First-principles data

## an isolated pair of neutral Hf and Re atoms, lowest electronic state found
scalar-relativistic r²SCAN results
highest occupied orbital energy (1 Å apart): -2.72 eV
highest occupied orbital energy (1.1 Å apart): -2.80 eV
highest occupied orbital energy (1.2 Å apart): -2.93 eV
highest occupied orbital energy (1.3 Å apart): -3.13 eV
highest occupied orbital energy (1.4 Å apart): -3.40 eV
highest occupied orbital energy (1.5 Å apart): -3.74 eV

## isolated neutral Cr–Sr diatomic system, lowest-energy electronic state found
scalar-relativistic r²SCAN results
highest occupied orbital energy (0.6 Å apart): -5.33 eV
highest occupied orbital energy (0.7 Å apart): -4.66 eV
highest occupied orbital energy (0.8 Å apart): -5.47 eV
highest occupied orbital energy (0.9 Å apart): -5.52 eV
highest occupied orbital energy (1 Å apart): -4.55 eV
highest occupied orbital energy (1.1 Å apart): -3.88 eV

## an isolated pair of neutral He and Pt atoms, lowest electronic state found
scalar-relativistic r²SCAN results
highest occupied orbital energy (1.4 Å apart): -5.36 eV
highest occupied orbital energy (1.5 Å apart): -5.18 eV
highest occupied orbital energy (1.6 Å apart): -5.02 eV
highest occupied orbital energy (1.8 Å apart): -5.36 eV
highest occupied orbital energy (2 Å apart): -5.29 eV
highest occupied orbital energy (2.2 Å apart): -5.27 eV

## isolated neutral Li–Ar diatomic system, lowest-energy electronic state found
scalar-relativistic r²SCAN results
highest occupied orbital energy (0.25 Å apart): -2.63 eV
highest occupied orbital energy (0.3 Å apart): -2.60 eV
highest occupied orbital energy (0.35 Å apart): -2.58 eV
highest occupied orbital energy (0.4 Å apart): -2.57 eV
highest occupied orbital energy (0.45 Å apart): -2.58 eV
highest occupied orbital energy (0.5 Å apart): -2.60 eV

## isolated neutral Br–I diatomic system, lowest-energy electronic state found
scalar-relativistic r²SCAN results
highest occupied orbital energy (0.7 Å apart): -3.77 eV
highest occupied orbital energy (0.8 Å apart): -3.77 eV
highest occupied orbital energy (0.9 Å apart): -3.92 eV
highest occupied orbital energy (1 Å apart): -4.11 eV
highest occupied orbital energy (1.1 Å apart): -4.28 eV
highest occupied orbital energy (1.2 Å apart): -4.41 eV

## isolated neutral Ar–Ti diatomic system, lowest-energy electronic state found
scalar-relativistic r²SCAN results
highest occupied orbital energy (0.2 Å apart): -5.59 eV
highest occupied orbital energy (0.25 Å apart): -4.55 eV
highest occupied orbital energy (0.3 Å apart): -4.18 eV
highest occupied orbital energy (0.35 Å apart): -4.08 eV
highest occupied orbital energy (0.4 Å apart): -3.51 eV
highest occupied orbital energy (0.45 Å apart): -4.37 eV

## isolated neutral Co–Ni diatomic system, lowest-energy electronic state found
scalar-relativistic r²SCAN results
highest occupied orbital energy (0.25 Å apart): -6.32 eV
highest occupied orbital energy (0.3 Å apart): -4.17 eV
highest occupied orbital energy (0.35 Å apart): -3.12 eV
highest occupied orbital energy (0.4 Å apart): -5.97 eV
highest occupied orbital energy (0.45 Å apart): -4.71 eV
highest occupied orbital energy (0.5 Å apart): -3.19 eV

## isolated neutral Be–Pb diatomic system, lowest-energy electronic state found
scalar-relativistic r²SCAN results
highest occupied orbital energy (1.6 Å apart): -5.17 eV
highest occupied orbital energy (1.8 Å apart): -5.33 eV
highest occupied orbital energy (2 Å apart): -5.01 eV
highest occupied orbital energy (2.2 Å apart): -4.76 eV

## isolated neutral He–Ar diatomic system, lowest-energy electronic state found
scalar-relativistic r²SCAN results
highest occupied orbital energy (0.6 Å apart): -3.52 eV
highest occupied orbital energy (0.7 Å apart): -3.19 eV
highest occupied orbital energy (0.8 Å apart): -2.91 eV
highest occupied orbital energy (0.9 Å apart): -2.24 eV
highest occupied orbital energy (1 Å apart): -2.85 eV
highest occupied orbital energy (1.1 Å apart): -3.85 eV

## isolated neutral Al–Tl diatomic system, lowest-energy electronic state found
scalar-relativistic r²SCAN results
highest occupied orbital energy (2 Å apart): -4.71 eV
highest occupied orbital energy (2.2 Å apart): -4.48 eV
highest occupied orbital energy (2.4 Å apart): -4.26 eV

## isolated neutral Nb–Hf diatomic system, lowest-energy electronic state found
scalar-relativistic r²SCAN results
highest occupied orbital energy (0.35 Å apart): -3.73 eV
highest occupied orbital energy (0.4 Å apart): -2.77 eV
highest occupied orbital energy (0.45 Å apart): -4.18 eV
highest occupied orbital energy (0.5 Å apart): -4.96 eV
highest occupied orbital energy (0.6 Å apart): -4.77 eV
highest occupied orbital energy (0.7 Å apart): -4.94 eV

## isolated neutral C–S diatomic system, lowest-energy electronic state found
scalar-relativistic r²SCAN results
highest occupied orbital energy (0.35 Å apart): -3.66 eV
highest occupied orbital energy (0.4 Å apart): -3.71 eV
highest occupied orbital energy (0.45 Å apart): -3.69 eV
highest occupied orbital energy (0.5 Å apart): -3.65 eV
highest occupied orbital energy (0.6 Å apart): -3.53 eV
highest occupied orbital energy (0.7 Å apart): -3.48 eV

## isolated neutral C–Zn diatomic system, lowest-energy electronic state found
scalar-relativistic r²SCAN results
highest occupied orbital energy (0.4 Å apart): -7.50 eV
highest occupied orbital energy (0.45 Å apart): -6.20 eV
highest occupied orbital energy (0.5 Å apart): -6.01 eV
highest occupied orbital energy (0.6 Å apart): -5.85 eV
highest occupied orbital energy (0.7 Å apart): -5.73 eV
highest occupied orbital energy (0.8 Å apart): -5.43 eV

## isolated neutral Sn–Hg diatomic system, lowest-energy electronic state found
scalar-relativistic r²SCAN results
highest occupied orbital energy (2.6 Å apart): -4.41 eV

## an isolated pair of neutral O and Sn atoms, lowest electronic state found
scalar-relativistic r²SCAN results
highest occupied orbital energy (0.5 Å apart): -2.43 eV
highest occupied orbital energy (0.6 Å apart): -2.38 eV
highest occupied orbital energy (0.7 Å apart): -2.89 eV
highest occupied orbital energy (0.8 Å apart): -3.15 eV
highest occupied orbital energy (0.9 Å apart): -3.27 eV
highest occupied orbital energy (1 Å apart): -3.00 eV

## isolated neutral Be–Pt diatomic system, lowest-energy electronic state found
scalar-relativistic r²SCAN results
highest occupied orbital energy (0.45 Å apart): -4.00 eV
highest occupied orbital energy (0.5 Å apart): -4.05 eV
highest occupied orbital energy (0.6 Å apart): -4.10 eV
highest occupied orbital energy (0.7 Å apart): -4.12 eV
highest occupied orbital energy (0.8 Å apart): -4.04 eV
highest occupied orbital energy (0.9 Å apart): -3.67 eV